GGA-PBEsol predicts that TaRhNi4 (F-43m) has a mean density of states in a window of roughly ±0.4 eV centred on EF of 1.148 states/eV per atom, a Voigt–Reuss–Hill shear modulus of 125.3 GPa, a Hill-averaged Young's modulus of 324.3 GPa, an elastic constant C11 of 424.1 GPa, an elastic constant C12 of 182.2 GPa and an elastic constant C44 of 128.3 GPa.
mBEEF gives IrCo2Ga (F-43m) a mean density of states in a window of roughly ±0.4 eV centred on EF of 0.674 states/eV per atom, a spin polarization ratio near the Fermi energy of -52.67 % and a maximum atom-resolved spin moment of 1.900 μB.
r2SCAN+rVV10 predicts that a substitutional Zn impurity at the Ga site (site 1 of 2) in MnRu4FeGa2 (P4/mmm) (site fraction 1/8) has a mean density of states in a window of roughly ±0.4 eV centred on EF of 0.604 states/eV per atom, a total spin magnetic moment of the cell of 20.79 μB and a maximum atom-resolved spin moment of 3.015 μB.
GGA-PBEsol predicts that a neutral vacant B site (site 2 of 2) in MgTa3B8 (P6/mmm) (48 atoms/cell) has a mean density of states in a window of roughly ±0.4 eV centred on EF of 0.232 states/eV per atom.
HSE06 hybrid DFT predicts that a substitutional Pb impurity at the Al site (site 1 of 3) in Sr2Ag3ZnAl4 (P-4m2) (Pb doping level: 25%) has a mean density of states in a window of roughly ±0.4 eV centred on EF of 0.400 states/eV per atom.
BEEF-vdW predicts that a substitutional Si impurity at the Ga site in Ti2Ga (I4/mmm) (site fraction 1/9) has a mean density of states in a window of roughly ±0.4 eV centred on EF of 0.895 states/eV per atom.
HSE06 hybrid DFT predicts that LaYAg2 (Fm-3m) has a mean density of states in a window of roughly ±0.4 eV centred on EF of 0.681 states/eV per atom.
GGA-PBEsol predicts that In substituting for Au in Zr6NbAu (C2/m) (1 in 4) has a mean density of states in a window of roughly ±0.4 eV centred on EF of 1.217 states/eV per atom.
DFT-LDA gives Sc8Sn3GeSe4 (R-3m) a mean density of states in a window of roughly ±0.4 eV centred on EF of 0.428 states/eV per atom.
OFR2 gives a substitutional Pd impurity at the Pt site in PtZn7 (Fm-3m) (Pd doping level: 25%) a mean density of states in a window of roughly ±0.4 eV centred on EF of 0.244 states/eV per atom.
BEEF-vdW predicts that a substitutional C impurity at the As site (site 1 of 2) in Nb4AsP3 (Cm) (site fraction 1/4) (remark: doubtful: the average over energy may be far from the value at the Fermi level itself, and can even change the other way) has a mean density of states in a window of roughly ±0.4 eV centred on EF of 0.384 states/eV per atom.
r2SCAN meta-GGA gives a substitutional Ga impurity at the Mg site in MgCuP (P6_3/mmc) (Ga doping level: 5.56%) a mean density of states in a window of roughly ±0.4 eV centred on EF of 0.088 states/eV per atom.
HSE06 hybrid DFT predicts that a neutral vacant P site (site 3 of 4) in CrSi4P4 (P1) (36 atoms/cell) has a mean density of states in a window of roughly ±0.4 eV centred on EF of 0.133 states/eV per atom, a spin polarization ratio near the Fermi energy of -59.09 %, a total spin magnetic moment of the cell of 11 μB and a maximum atom-resolved spin moment of 3.146 μB.
r2SCAN+rVV10 predicts that Lu4NiGa12 (Im-3m) (remark: doubtful) has a mean density of states in a window of roughly ±0.4 eV centred on EF of 0.208 states/eV per atom.
r2SCAN+SOC predicts that a substitutional La impurity at the W site in δ-WN (P-6m2) (site fraction 1/18) has a mean density of states in a window of roughly ±0.4 eV centred on EF of 0.248 states/eV per atom.
DFT-LDA gives CuAg3Au4O8 (Pm) a mean density of states in a window of roughly ±0.4 eV centred on EF of 0.344 states/eV per atom.